## Rh2Sc3Mg3 [P-62m]
r2SCAN+SOC results
electronic DOS in a window of about ±0.4 eV centered on the Fermi energy: 0.690 states/eV per atom

## BeZnS2 [P-4m2], Te substituting for S, 1 in 16
AM05 results
remark: doubtful: it includes the strain energy of another functional's geometry
substitution energy E_sub: 1.57 eV

## AlGa2ScO6 (001) [C2/c], 5.2 Å film
BEEF-vdW results
valence band maximum below the vacuum level: 7.29 eV

## In2Au3Pd (100) [C2/m], 11.9 Å film
LDA results
electron work function: 4.51 eV

## CoY3 (100) [Pnma], 3.4 Å film
PBEsol results
average nearest-neighbor distance: 2.663 Å
film thickness (nucleus to nucleus): 3.032 Å
minimum interatomic distance: 2.644 Å

## ordered InP0.125As0.875 [Pm], P_As^{×} center (site 2 of 7), 32-atom cell
B1WC results
calculated maximum bandgap in the neighbourhood of the Fermi energy: 0.212 eV
calculated HOMO-LUMO gap: 0.212 eV

## Al2CuCo2 (110) [I4/mmm], 4.0 Å film
vdW-DF2 results
electron work function: 4.47 eV

## RbHoS2 [R-3m]
TM results
remark: not the ground state
net magnetic moment μ: 1.00 μ_B/atom

## RhIr2Fe (100) [I4/mmm], 7.6 Å film
r2SCAN results
surface energy: 2.87 J m⁻²

## ordered Hf0.5Zr0.5Mo2O8 [C2/m]
optB88-vdW results
remark: doubtful: it includes the strain energy of another functional's geometry
heat of formation: -2.59 eV atom⁻¹

## Au3Na2KP2 [R-3m]
HSE06 results
calculated VBM–CBM gap: 0.71 eV

## Ni5Mo (10-10) [P-62m], 7.5 Å film
PET-OMat-S (machine-learned potential) results
surface energy: 2.44 J m⁻²